InGaZnO4 in the amorphous state, Ga atom (bonded to 4 O; 3.80 Å from the defect) at interstitial H (charge -1; as H on metal; nearest metals Ga at 1.8 Å, In at 2.0 Å, Zn at 2.3 Å, Ga at 2.9 Å and In at 3.2 Å); r²SCAN (remark: not checked against measurements; a learned potential made the glass; usually not the lowest form at this charge; includes a lasting rearrangement of the glass; without the cell's charged background, about 0.2 eV higher per unit of positive charge; with the core hole its sign may differ); Ga 1s binding energy shift without final-state effects, relative to the Ga average in the defect-free film -0.01 eV; initial-state Ga 1s core-level shift (CLS) from the same atom's binding energy in the pristine structure 0.10 eV